TaNi3GeSi3 in Pm, under biaxial strain of +1.5% in the (001) plane by PBE -> DOS near EF (about ±0.2 eV) 0.437 states/eV per atom, strain energy 4.048 meV per atom, mean in-plane stress (negative in compression) 2.862 GPa
rock-salt NiO, under biaxial strain of -1.6% in the (110) plane by PBE (remark: not the ground state) -> DOS near EF (about ±0.2 eV) 0.559 states/eV per atom, avg. Fermi velocity vF 2.977 10⁵ m/s, spin polarization near EF 7.08 %, highest spin moment of any atom 1.443 Bohr magnetons [experiment: unstrained NiO (Fm-3m): ordered moment = 1.81 μB (single crystal, for Ni, form factor extrapolated to Q = 0, neutron diffraction)]
HfZr3C3N in R3m, under biaxial strain of +1.6% in the (0001) plane by r2SCAN -> DOS near EF (about ±0.2 eV) 0.148 states/eV per atom, strain energy 10.51 meV per atom, mean in-plane stress (negative in compression) 8.292 GPa
D022 VNi3, uniaxially strained by +1% along [001] by r2SCAN -> DOS near EF (about ±0.2 eV) 0.620 states/eV per atom, avg. Fermi velocity vF 2.919 10⁵ m/s
Ag3Bi in Pmm2, keeping the Ag3Sb lattice by rSCAN -> DOS near EF (about ±0.2 eV) 0.269 states/eV per atom, avg. Fermi velocity vF 10.39 10⁵ m/s
Ni3Fe in R-3m, ε_biax = +3% in the (0001) plane, all other strains zero by PBE -> DOS near EF (about ±0.2 eV) 1.249 states/eV per atom, avg. Fermi velocity vF 2.617 10⁵ m/s, spin polarization near EF -71.43 %, highest spin moment of any atom 2.606 Bohr magnetons [experiment: unstrained Ni3Fe (phase not stated): ordered moment = 2.91 μB (for Fe)]
Pb2BiAsS6 in C2/m by PBE -> DOS near EF (about ±0.2 eV) 0.568 states/eV per atom
WMoCo2Al4 in Pmm2, under biaxial strain of -1% in the (001) plane by PBE (remark: not the ground state) -> DOS near EF (about ±0.2 eV) 0.772 states/eV per atom, spin polarization near EF 7.25 %, highest spin moment of any atom 0.913 Bohr magnetons, strain energy 2.445 meV per atom, mean in-plane stress (negative in compression) -2.882 GPa